{"compound": "wurtzite GaN", "space_group": "P63mc", "system": "Li on Ga's site next to interstitial H, charge 0, spin 1/2, about Cs symmetry, nucleus: N with 3 Ga at 1.94 to 1.98 Å and 1 Li at 2.12 Å, with the most spin", "method": "DD-PBE0 on HSE06 geometries", "¹⁴N isotropic hyperfine coupling constant [MHz]": 21.8, "dipolar hyperfine coupling T of ¹⁴N (A∥ = A_iso + 2T) [MHz]": 33.3, "C_Q(¹⁴N) [MHz]": 3.92, "Voronoi spin population of the atom [electrons]": 0.704}
{"compound": "hydrogen interstitial (H_i) in amorphous In-Ti oxide with In:Ti = 5:1", "system": "mean over sites", "method": "HSE06 (relaxed in HSE06) + transition-state theory with r2SCAN prefactors", "remark": "a learned potential made the glass; not checked against measurements; only 5 of 18 sites gave a value", "base-10 logarithm of the transition-state-theory rate (per second) for metal-bound H to hydroxyl conversion over the lowest barrier, q = -1, 100 °C": 3.1, "base-10 logarithm of the transition-state-theory rate (per second) for metal-bound H to hydroxyl conversion over the lowest barrier, q = -1, 250 °C": 6.0, "base-10 logarithm of the transition-state-theory rate (per second) for metal-bound H to hydroxyl conversion over the lowest barrier, q = -1, 400 °C": 7.7}
{"compound": "*HCOOH → *COOH + *H on CH₂CHCH₂*-precovered Ir(111), 2.9 CH₂CHCH₂* nm⁻²", "system": "1.03 nm² cell", "method": "harmonic transition-state theory on r2SCAN+rVV10//rev-vdW-DF2", "remark": "the same calculation in rev-vdW-DF2 missed its lab check on clean surfaces' barriers; any barrier to entering the layer is left out", "log₁₀ of the reaction probability per gas-surface collision at 300 °C, without blocking by the layer": -3.1}
{"compound": "clean Al(111)", "system": "C atom (in CO; bonded to O, and to Al of the surface; one of 2 alike) of the adsorbed product of the step W(CO)5* → W(CO)4* + CO* (earlier: W(CO)6 dissociates at its bond to CO), coverage 0.91 per nm²", "method": "r2SCAN ΔSCF on r2SCAN+rVV10 geometries", "remark": "its lab check passed, but had no case like this; the product may have lower forms", "C 1s core-level binding energy (CLBE, Fermi-level reference, aligned to one measured peak) [eV]": 285.79}
{"compound": "reaction Mo(CH2CHCH2)Cp(CO)2* + O* → Mo(CH2CHCH)Cp(CO)2* + OH* on Mo(110) precovered with 4.6 O per nm²", "system": "1.75 nm² cell", "method": "harmonic transition-state theory on optB88-vdW//rev-vdW-DF2", "remark": "the same calculation in rev-vdW-DF2 missed its lab check on clean surfaces' barriers; may be too fast, as any rise to the separated fragments isn't counted", "common logarithm of the rate constant of the forward reaction in s⁻¹ per site, at 200 °C and unit coverages": -3.3, "common logarithm of the rate constant of the forward reaction in s⁻¹ per site, at 300 °C and unit coverages": -0.5, "common logarithm of the rate constant of the forward reaction in s⁻¹ per site, at 400 °C and unit coverages": 1.5}
{"compound": "ordered Mg₀.₁₂₅Zn₀.₈₇₅Se", "space_group": "F-43m", "system": "Au-on-Mg substitution (Au_Mg), an ordered alloy, in the growth that favours it most, with chemical potentials relative to the elements of 0 eV for Au and -2.68 eV for Mg", "method": "r2SCAN with HSE06 band edges", "remark": "the defect may not keep this charge in a larger cell; not checked against measurements", "E_f(q = +2, E_F = E_VBM) [eV]": 1.60}
{"compound": "a-InGaZnO₄ (low density, 5.53 g/cc)", "system": "In atom (bonded to 5 O; 3.00 Å from the defect) at interstitial H (charge +1; as a hydroxyl; nearest metals In at 2.7 Å, In at 2.8 Å, In at 3.0 Å, Ga at 3.2 Å and Ga at 3.3 Å)", "method": "HSE06 on r2SCAN geometries", "remark": "such values missed their lab check, which had only other elements; a learned potential made the glass; includes a lasting rearrangement of the glass", "¹¹⁵In NQCC (C_Q) [MHz]": 286}
{"compound": "perovskite CaTiO3 with 2 K for Ca and 1 O vacancy in 8 formula units", "system": "lowest arrangement found, stress-free, space group Pm", "method": "DD-PBE0 on r2SCAN+rVV10 geometries", "remark": "not checked against measurements", "computed E_gap [eV]": 3.9}
{"compound": "SiO₂ film on Si₃N₄", "system": "Si atom (bonded to 1 O at 1.65 Å and 3 N at 1.72 to 1.76 Å; 3.0 Å from the defect's centre; 1.8 Å into the amorphous Si3N4 from the interface) at an N dangling bond (backed by two Si) with Se in place of the N (charge 0; 4.2 Å into the amorphous Si3N4 from the interface) in a stack", "method": "r2SCAN ΔSCF on HSE06 geometries", "remark": "atoms' shifts narrowly missed their lab check; one small model of the interface; the frozen core made Si's shifts 12% too large in test molecules", "Si 2p core-level shift relative to the same atom in the defect-free structure [eV]": 0.02}
{"compound": "Au", "space_group": "Fm-3m", "system": "free-standing 1.19 nm thick (111) film, 5 atomic layers, with 6.8 Cl atoms/nm² adsorbed in an ordered layer on the top face, 300 K, current along [1-21]", "method": "RPBE on rescaled r2SCAN geometries", "remark": "not checked against measurements; the adsorbed atoms are so close that they probably repel and overlap", "ballistic conductance per unit width [G₀/nm]": 11.4, "area-specific ballistic conductance G_bal/A [×10¹⁵ S/m²]": 0.731, "Sharvin conductance per unit area relative to the bulk value": 0.874, "conductivity ratio σ/σ_bulk assuming equal, constant relaxation times": 0.679, "ballistic conductance ratio G/G_clean (same crystallographic direction)": 0.878}
{"compound": "InAl3As4", "space_group": "P-43m", "system": "Pd on Al's site, an ordered alloy", "method": "DFT (r2SCAN)", "remark": "this charge state isn't settled", "Bader charge of the Pd atom in charge state -1 [e]": -0.07}
{"compound": "5-fold site of α-AlF₃(01-12)", "system": "top Al atom (originally bonded to 5 F) carrying 3 OiPr (the surface has 3 F fewer), 1.92 nm² cell", "method": "r2SCAN+rVV10", "remark": "a state may be metastable", "atoms-in-molecules (AIM) Bader charge of Al [e]": 2.61, "combined Bader charge of the ligands [e]": -2.45, "displacement of the Al atom away from the surface [Å]": 2.14, "smallest bond length linking the aluminum atom to the surface [Å]": 1.83, "remaining surface coordination of the Al atom, ligands excluded": 1}
{"compound": "LiNbO3", "space_group": "R3c", "system": "LiNbO3-type structure, in compression along [0001], other stresses relaxed", "method": "DFT (r2SCAN)", "remark": "past the first instability in r2SCAN", "lowest normal-mode frequency of a small supercell at 16% compression strain (center-of-mass translations omitted, negative for an unstable mode) [THz]": 3.98}
{"compound": "GaP (space group F-43m) doped with Si to 1.5×10²¹ cm⁻³ (6.25% substitution of Ga)", "system": "periodic array of neutral dopants, at the undoped r2SCAN lattice, no spin-orbit coupling", "method": "LAK on r2SCAN geometries", "remark": "the same calculation in HSE06 missed its lab check; the sampled k-points may miss some valleys", "Fermi energy E_F above the valence-band maximum (VBM) [eV]": 2.469, "optical (conductivity) effective mass of electrons [m_e]": 0.439, "unscreened Drude plasma energy [eV]": 2.20}
{"compound": "amorphous ternary oxide containing gallium and zinc in a mole ratio of 2 to 1", "system": "Zn atom (bonded to 4 O; 3.54 Å from the defect) at interstitial H (charge +1; as a hydroxyl; nearest metals Zn at 2.3 Å, Ga at 2.4 Å, Ga at 2.9 Å, Zn at 3.0 Å and Ga at 3.1 Å)", "method": "LAK on r2SCAN geometries", "remark": "such values missed their lab check; a learned potential made the glass; includes a lasting rearrangement of the glass", "QCC C_Q for Zn-67 [MHz]": 39.1}
{"compound": "Cl_O defect in a-In-Ga-Zn-O with a cation ratio of In:Ga:Zn = 2:1:1", "system": "at an O site originally bonded to In at 2.10 Å, In at 2.17 Å, In at 2.19 Å, In at 2.38 Å", "method": "DFT (r2SCAN)", "remark": "a learned potential made the glass; not checked against measurements; one site in one model; may include the glass's own relaxation", "Fermi level, counted upwards from the conduction band minimum, at which the ion takes two electrons and parts into a neutral O vacancy and a distant ion (charge +1) [eV]": 0.96}
{"compound": "Si-Si oxidation in the Si(SiH₃)(OH)₂-SiH₃ silicon cluster model by H₂O₂(aq)", "system": "2 further explicit waters, etchant at 1 mol/L, multistep oxidation", "method": "PBE0-D3(BJ)/SMD//B3LYP-D4", "remark": "this method missed its lab check; the change with temperature is unreliable", "log10 of the pseudo-first-order Eyring rate constant per bond in s⁻¹ at 80 °C and 1 mol/L etchant": -0.2}
{"compound": "amorphous ternary oxide containing indium and gallium in a mole ratio of 1 to 1", "system": "Ga atom (bonded to 4 O at 1.85 to 1.89 Å) (the lower in coupling of 2 such), defect-free, quenched sample 5", "method": "LAK on r2SCAN geometries", "remark": "such values missed their lab check; a learned potential made the glass", "⁷¹Ga C_Q [MHz]": -9.7}
{"compound": "aluminum nitride AlN", "space_group": "P6₃mc", "system": "(0001) facet, wurtzite structure, 19.9 Å slab, with a stepped cut in a cell of 6.21 × 6.21 Å at 60°, on one of the slab's two faces, for the Al atom 0.19 Å below the outermost atom", "method": "DFT (r2SCAN)", "remark": "may depend on the slab's thickness", "partial charge from Bader analysis [e]": 2.38, "nearest Al–N separation [Å]": 1.799}
{"compound": "gaseous TeOCl2", "system": "name: dichlorooxotellurium", "method": "binary-encounter-Bethe (BEB) theory on G0W0 levels//ωB97X-D3(BJ)", "remark": "not checked against measurements", "total electron-impact ionization cross section at 12 eV [Å²]": 0.173, "total electron-impact ionization cross section at 15 eV [Å²]": 1.67, "total electron-impact ionization cross section at 20 eV [Å²]": 4.71, "total electron-impact ionization cross section at 30 eV [Å²]": 8.76, "total electron-impact ionization cross section at 50 eV [Å²]": 12.0, "total electron-impact ionization cross section at 70 eV [Å²]": 12.6}
{"compound": "amorphous SiO₂ capped with amorphous Al₂O₃", "system": "interstitial H (charge -1; 4.5 Å into the amorphous SiO2 from the interface; nearest its centre are H at 0.0 Å, Si at 1.5 Å and O at 2.3 Å) in a stack", "method": "PBEsol on HSE06 geometries", "remark": "atoms' shifts narrowly missed their lab check; one small model of the interface", "defect-induced initial-state Si 2p core-level shift for one atom 1.5 Å from the defect center [eV]": -1.98, "defect-induced initial-state O 1s binding-energy shift for one atom 2.3 Å from the defect center (lower-valued of 2 site types at that distance) [eV]": -2.32, "defect-induced chemical shift of the oxygen 1s binding energy (initial state, one atom, higher-valued of 2 environments at 2.3 Å from the defect centre) [eV]": -2.21, "initial-state O 1s BE shift due to the defect for the atom with the 3rd highest of 3 distinct values 2.7 Å from its center [eV]": -1.81, "defect-induced ΔE_B(O 1s) (initial state, one atom 2.7 Å from the defect center, 2nd highest of 3 distinct values there) [eV]": -1.61, "initial-state O 1s core-level shift (CLS) in binding energy due to the defect for a single atom at 2.7 Å from its centre (highest in value of 3 inequivalent sites there) [eV]": -0.79}
{"compound": "amorphous In-Ga-Zn oxide (In:Ga:Zn = 1:3:6)", "system": "Zn atom (bonded to 4 O; 3.05 Å from the defect) at interstitial H (charge -1; as H on metal; nearest metals Zn at 1.7 Å, Zn at 1.7 Å, Zn at 3.1 Å, Zn at 3.1 Å and Zn at 3.3 Å)", "method": "DFT (r2SCAN)", "remark": "such values missed their lab check; a learned potential made the glass; usually not the lowest form at this charge", "QCC C_Q for Zn-67 [MHz]": 19.6, "asymmetry η_Q of the quadrupole coupling tensor": 0.42}
{"compound": "solid Fe(C8H13SeSi)(C5H5) (C8H13SeSi has SMILES C[Si](C)(C)[Se]c1ccc[cH-]1)", "system": "molecular crystal, space group Pnma, 4 formula units per primitive cell", "method": "rev-vdW-DF2", "⟨Fe–C⟩ [Å]": 2.035, "closest intermolecular C···H contact [Å]": 2.65, "shortest H···H contact between neighboring molecules [Å]": 2.33, "closest intermolecular Si···H contact [Å]": 3.39}
{"compound": "a-In–Ga–Zn–O with cation ratio In:Ga:Zn = 1:4:1", "system": "Ga atom (bonded to 4 O and 1 H; to 4 O without the defect; 2.12 Å from the defect) at interstitial H (charge -1; as H on metal; nearest metals Ga at 1.6 Å, Ga at 2.1 Å, In at 3.1 Å, Ga at 3.3 Å and Ga at 3.4 Å)", "method": "HSE06 on r2SCAN geometries", "remark": "such values missed their lab check; a learned potential made the glass; usually not the lowest form at this charge; includes a lasting rearrangement of the glass", "⁷¹Ga C_Q [MHz]": 24.8}